| formula | symmetry | theory | result |
|---|---|---|---|
| Ba₂SiAs₃ | Cmce | r2SCAN+rVV10 | Ba 5d partial density of states at the Fermi level per eV per Ba atom 0.11; Si 3p partial density of states at the Fermi level per eV per Si atom 0.025; As 4s partial density of states at the Fermi level per eV per As atom 0.008; As 4p partial density of states at the Fermi level per eV per As atom 0.56 |
| Zr2CuAl5 | Pbam | r2SCAN meta-GGA | Zr 4d partial density of states at the Fermi level per eV per Zr atom 0.54; Cu 3d partial density of states at the Fermi level per eV per Cu atom 0.082; Al 3p partial density of states at the Fermi level per eV per Al atom 0.13 |